formula	space group	system	method	remark	static permittivity
Ag3SeF	R3	with the lattice vectors of Ag3SF	PBEsol	doubtful	13.9
MgZn4Te4Se	I-4	-	r2SCAN	-	9.8
ordered K0.5Na0.5MgP	P4mm	-	r²SCAN+D3(BJ)	-	12.7
Y4N2O3	C2/m	-	r2SCAN	-	18.9